First-principles data

- Sb4TeSe5 (space group P2/m): r²SCAN+rVV10 atomic volume 28.1 Å3/atom
- nickel(II) stannate (space group R3̄): HSE06 ΔE_f -1.56 eV/atom
- ZrW₂O₆ (space group P2₁/c), (111̄) facet: r2SCAN surface formation energy 1.47 J/m^2
- Mn₂Co₂Al₇ (space group C2/m): r2SCAN elastic shear modulus 84 GPa, Young's modulus (Y) 205 GPa